Calculated properties

Formula, System, Theory, Remark, Result
a-In–Ga–Zn–O with cation ratio In:Ga:Zn = 2:3:1, "O atom (bonded to 2 In and 1 Zn; 2.40 Å from the defect) at an O vacancy (charge +2; the missing O was bonded to 2 In and 1 Ga; nearest metals In at 2.1 Å, In at 2.4 Å, Ga at 2.8 Å, Ga at 3.1 Å and Zn at 3.3 Å)", HSE06 on r²SCAN geometries, such values missed their lab check; a learned potential made the glass; includes a lasting rearrangement of the glass, ¹⁷O C_Q 5.58 MHz
amorphous In-Ga oxide (In:Ga = 1:2), "O atom (bonded to 1 In and 3 Ga; 2.52 Å from the defect) at an O vacancy holding two H (charge +2; as one H on metal and a hydroxyl; the missing O was bonded to 1 In and 2 Ga; nearest metals Ga at 1.9 Å, In at 2.2 Å, Ga at 2.5 Å, Ga at 2.8 Å and Ga at 3.6 Å)", LAK on r²SCAN geometries, "such values missed their lab check; a learned potential made the glass; the sign means little, as η is near 1", ¹⁷O C_Q 1.78 MHz
amorphous In-Ga-Zn oxide (In:Ga:Zn = 3:2:1), "O atom (bonded to 1 In, 1 Ga and 1 Zn at 1.92 to 2.17 Å), defect-free, quenched sample 8", HSE06 on r²SCAN geometries, such values missed their lab check; a learned potential made the glass, ¹⁷O C_Q 4.14 MHz
amorphous Ga-Zn-O with Ga:Zn = 5:1, "O atom (bonded to 2 Ga and 2 Zn; to 2 Ga and 1 Zn without the defect; 3.51 Å from the defect) at an O vacancy holding one H (charge +1; as H on metal; the missing O was bonded to 3 Ga; nearest metals Ga at 1.8 Å, Ga at 1.8 Å, Ga at 2.0 Å, Zn at 2.9 Å and Ga at 3.0 Å)", HSE06 on r²SCAN geometries, such values missed their lab check; a learned potential made the glass, ¹⁷O C_Q 4.15 MHz
amorphous Ga-Zn-O with Ga:Zn = 1:1, "O atom (bonded to 2 Ga and 1 Zn; 2.84 Å from the defect) at an O vacancy holding one H (charge +1; as H on metal; the missing O was bonded to 2 Ga and 1 Zn; nearest metals Ga at 1.6 Å, Ga at 2.0 Å, Zn at 2.5 Å, Zn at 3.1 Å and Zn at 3.3 Å)", LAK on r²SCAN geometries, such values missed their lab check; a learned potential made the glass, ¹⁷O C_Q 3.74 MHz
amorphous Ga-Zn-O with Ga:Zn = 2:1, "O atom (bonded to 2 Ga and 2 Zn; 3.46 Å from the defect) at an O vacancy (charge +2; the missing O was bonded to 2 Ga and 1 Zn; nearest metals Zn at 1.7 Å, Ga at 2.2 Å, Ga at 2.6 Å, Ga at 3.1 Å and Zn at 3.1 Å)", HSE06 on r²SCAN geometries, such values missed their lab check; a learned potential made the glass; includes a lasting rearrangement of the glass, ¹⁷O C_Q 2.14 MHz
amorphous In-Ga-O with In:Ga = 1:5, "O atom (bonded to 1 In and 2 Ga at 1.83 to 2.34 Å), defect-free, quenched sample 3", r2SCAN, such values missed their lab check; a learned potential made the glass, ¹⁷O C_Q 5.69 MHz; electric field gradient asymmetry parameter 0.63
a-In–Ga–Zn–O with cation ratio In:Ga:Zn = 1:4:1, "O atom (bonded to 3 Ga at 1.88 to 2.00 Å), defect-free, quenched sample 4", HSE06 on r²SCAN geometries, "such values missed their lab check; a learned potential made the glass; the sign means little, as η is near 1", ¹⁷O C_Q 3.37 MHz
amorphous In-Zn-O with In:Zn = 1:2, "O atom (bonded to 1 In and 3 Zn; 3.38 Å from the defect) at interstitial H (charge +1; as a hydroxyl; nearest metals Zn at 2.3 Å, Zn at 2.4 Å, Zn at 2.5 Å, In at 2.6 Å and Zn at 2.7 Å)", r2SCAN, such values missed their lab check; a learned potential made the glass; includes a lasting rearrangement of the glass, ¹⁷O C_Q 2.52 MHz; electric field gradient asymmetry parameter 0.28